{"compound": "Mg1 O3 V1", "space_group": "Cmcm, orthorhombic", "system": "transition: Néel", "method": "HSE06 fit to orders", "mean-field Néel temperature T_N from HSE06 energy mapping [K]": 11, "Curie–Weiss temperature ΘCW from a spin-model fit to HSE06 energies of magnetic orders [K]": 6, "spin-wave bandwidth (HSE06, total-energy mapping) [meV]": 11, "magnon speed from a fit to HSE06 energies of magnetic configurations [km/s]": 1.0}